DFT results

We ran DFT (PBEsol) on Li2MnTeO6 [R-3] and found that its mass density is 4.68 g/cm³.

We ran r2SCAN+U on La2CuTiO6 [P2/m] and found that its mass density is 6.60 g/cm³ and its decomposition energy ΔEd (compound minus competing phases) is 64 meV atom⁻¹.

We ran r2SCAN+rVV10 on CsAgHgSe2 [Cmme] and found that its mass density is 6.96 g/cm³, its decomposition energy ΔEd (compound minus competing phases) is 24 meV atom⁻¹ and its cohesive energy per atom is 2.66 eV/atom.

We ran r2SCAN+U+rVV10 on Cs2KMnCl6 [I4/mmm] and found that its mass density is 3.16 g/cm³ and its decomposition energy ΔEd (compound minus competing phases) is 13 meV atom⁻¹.

When pyrite-type MgTe2 is calculated with DFT (r2SCAN), the mass density is 5.22 g/cm³, the decomposition energy ΔEd (compound minus competing phases) is -6 meV atom⁻¹ and the cohesive energy per atom is 2.80 eV/atom.

When KCo2SeS [I4mm] is calculated with DFT (r2SCAN), the mass density is 4.54 g/cm³, the cohesive energy per atom is 3.82 eV/atom and the D(EF) is 0.41 per eV per atom.

When Ca2Ni3O8 [C2/m] is calculated with r2SCAN+U, the mass density is 4.44 g/cm³.

When CsKAgSb [Pbcm] is calculated with r2SCAN+rVV10, the mass density is 4.52 g/cm³, the decomposition energy ΔEd (compound minus competing phases) is 10 meV atom⁻¹ and the cohesive energy per atom is 2.40 eV/atom.

When CsCuF5 [P4/mmm] is calculated with DFT (r2SCAN), the mass density is 3.81 g/cm³, the decomposition energy ΔEd (compound minus competing phases) is 14 meV atom⁻¹ and the cohesive energy per atom is 3.17 eV/atom.

When CsAlCl4 [Pnma] is calculated with DFT (r2SCAN), the mass density is 2.55 g/cm³, the decomposition energy ΔEd (compound minus competing phases) is -75 meV atom⁻¹ and the cohesive energy per atom is 3.67 eV/atom.

When K2NaSb [Fm-3m] is calculated with r2SCAN+rVV10, the mass density is 2.63 g/cm³ and the cohesive energy per atom is 1.88 eV/atom.

We ran r2SCAN+rVV10 on K3P7S19 [P1] and found that its mass density is 2.25 g/cm³, its decomposition energy ΔEd (compound minus competing phases) is 33 meV atom⁻¹ and its cohesive energy per atom is 3.43 eV/atom.

When Tl3TaS4 [P63] is calculated with DFT (r2SCAN), the mass density is 5.55 g/cm³, the decomposition energy ΔEd (compound minus competing phases) is 13 meV atom⁻¹ and the cohesive energy per atom is 4.06 eV/atom.

We ran r2SCAN+rVV10 on Ag2AuSbTe3 [Cc] and found that its mass density is 7.59 g/cm³, its decomposition energy ΔEd (compound minus competing phases) is 42 meV atom⁻¹ and its cohesive energy per atom is 2.98 eV/atom.

We ran r2SCAN+rVV10 on Tl5InTe3 [P31m] and found that its mass density is 8.25 g/cm³ and its cohesive energy per atom is 2.74 eV/atom.

We ran r2SCAN+rVV10 on Lu2Cd3S6 [C2/m] and found that its mass density is 6.05 g/cm³, its decomposition energy ΔEd (compound minus competing phases) is 64 meV atom⁻¹ and its cohesive energy per atom is 4.32 eV/atom.

We ran r2SCAN+U+rVV10 on CuMnF5 [C2/c] and found that its mass density is 4.08 g/cm³ and its decomposition energy ΔEd (compound minus competing phases) is 72 meV atom⁻¹.

We ran DFT (PBE) on hexagonal La2O2S [P-3m1] and found that its mass density is 5.69 g/cm³, its decomposition energy ΔEd (compound minus competing phases) is -107 meV atom⁻¹ and its cohesive energy per atom is 6.71 eV/atom. Measurements on it find a density of 5.77 g/cm³.

When Li2MgSiO4 [I-42m] is calculated with DFT (r2SCAN), the mass density is 2.69 g/cm³, the decomposition energy ΔEd (compound minus competing phases) is 30 meV atom⁻¹ and the cohesive energy per atom is 5.40 eV/atom.

When elpasolite Cs2KCoF6 is calculated with r2SCAN+U, the mass density is 4.35 g/cm³ and the decomposition energy ΔEd (compound minus competing phases) is -45 meV atom⁻¹.

When NpNiB4 [I4/mmm] is calculated with DFT (r2SCAN), the mass density is 9.25 g/cm³, the decomposition energy ΔEd (compound minus competing phases) is -26 meV atom⁻¹, the cohesive energy per atom is 6.19 eV/atom and the D(EF) is 0.45 per eV per atom.

When LiCoGaH5 [P21/m] is calculated with DFT (r2SCAN), the mass density is 3.40 g/cm³ and the cohesive energy per atom is 2.74 eV/atom.

When K3CrOF5 [P-1] is calculated with r2SCAN+U, the mass density is 2.85 g/cm³ and the decomposition energy ΔEd (compound minus competing phases) is 105 meV atom⁻¹.

When U3HfN4 [I4/mmm] is calculated with DFT (r2SCAN), the mass density is 14.32 g/cm³, the decomposition energy ΔEd (compound minus competing phases) is 79 meV atom⁻¹, the cohesive energy per atom is 6.81 eV/atom and the D(EF) is 0.91 per eV per atom.

When Fe7O9 [C2/m] is calculated with r2SCAN+U, the mass density is 5.57 g/cm³ and the decomposition energy ΔEd (compound minus competing phases) is 75 meV atom⁻¹.

When AgRhF6 [P42/mcm] is calculated with r2SCAN+rVV10, the mass density is 5.22 g/cm³, the cohesive energy per atom is 3.35 eV/atom and the D(EF) is 0.442 per eV per atom.

We ran r2SCAN+rVV10 on Tl2Hg3S4 [C2/c] and found that its mass density is 8.26 g/cm³, its decomposition energy ΔEd (compound minus competing phases) is -10 meV atom⁻¹ and its cohesive energy per atom is 2.45 eV/atom.

When Li3AlB2C2 [P3m1] is calculated with DFT (r2SCAN), the mass density is 2.02 g/cm³, the decomposition energy ΔEd (compound minus competing phases) is 42 meV atom⁻¹, the cohesive energy per atom is 4.83 eV/atom and the D(EF) is 0.11 per eV per atom.

We ran r2SCAN+rVV10 on Ge2Sb2TeI5 [P3m1] and found that its mass density is 5.36 g/cm³, its decomposition energy ΔEd (compound minus competing phases) is 17 meV atom⁻¹ and its cohesive energy per atom is 2.60 eV/atom.

We ran DFT (r2SCAN) on RbLi3SiO4 [P2] and found that its mass density is 2.47 g/cm³, its decomposition energy ΔEd (compound minus competing phases) is 106 meV atom⁻¹ and its cohesive energy per atom is 4.76 eV/atom.

When Li3Ho2Bi3 [R-3m] is calculated with DFT (PBE), the mass density is 8.20 g/cm³, the decomposition energy ΔEd (compound minus competing phases) is 4 meV atom⁻¹ and the D(EF) is 0.119 per eV per atom.

We ran r2SCAN+rVV10 on KNbO2 [P63/mmc] and found that its mass density is 5.45 g/cm³, its decomposition energy ΔEd (compound minus competing phases) is -7 meV atom⁻¹ and its cohesive energy per atom is 5.74 eV/atom.